Task: estimate the r²SCAN+SOC result for a neutral Ti-on-Ta antisite in TiTaAlN (P-6m2) (32-atom cell).
Answer: density of states within about 0.4 eV of the Fermi energy 0.401 states/eV per atom

Q: What does LDA give for As_{N} in NiSrSiN (P4/nmm) (1 of 8 replaced)?
A: The density of states within about 0.4 eV of the Fermi energy is 0.377 states/eV per atom.

Task: estimate the HSE12s result for A15 Mo3Ge (Pm-3n).
Answer: density of states within about 0.4 eV of the Fermi energy 0.403 states/eV per atom

Q: What does LDA give for C_{N} in In3La9N2 (P-3m1) (1 of 4 replaced)?
A: The density of states within about 0.4 eV of the Fermi energy is 0.831 states/eV per atom.

Q: What does HISS give for neutral V_{N} (site 2 of 2) in Ti5CN4 (I4/mmm) (50-atom simulation cell)?
A: The density of states within about 0.4 eV of the Fermi energy is 0.297 states/eV per atom.

Task: estimate the r²SCAN+SOC result for RhVNb2 (P42/mmc).
Answer: density of states within about 0.4 eV of the Fermi energy 0.936 states/eV per atom

Task: estimate the r²SCAN result for neutral V_{Cu} (site 2 of 3) in Cu5Pd4Rh (P4/mmm) (40-atom simulation cell).
Answer: density of states within about 0.4 eV of the Fermi energy 0.887 states/eV per atom, spin polarization near the Fermi level -23.25 %, total spin magnetic moment of the cell 6.46 μ_B and highest spin magnetic moment among all atomic sites 1.077 μ_B

Task: estimate the MVS result for Rh12Ce4Si (Im-3m).
Answer: density of states within about 0.4 eV of the Fermi energy 0.925 states/eV per atom

Task: estimate the HISS+SOC result for P_{C} in orthorhombic W2C (12.5% P-doped) (remark: doubtful: the cell isn't fully relaxed).
Answer: density of states within about 0.4 eV of the Fermi energy 0.382 states/eV per atom

Q: What does LDA give for Al3Ag2 (P-3m1)?
A: The density of states within about 0.4 eV of the Fermi energy is 0.329 states/eV per atom.

Q: What does PBEsol give for PdRh2Si2 (P4/mbm)?
A: The density of states within about 0.4 eV of the Fermi energy is 0.379 states/eV per atom.

Task: estimate the PBEsol result for V substituting for In in Pd3In (Pm-3m) (1 in 8).
Answer: density of states within about 0.4 eV of the Fermi energy 0.685 states/eV per atom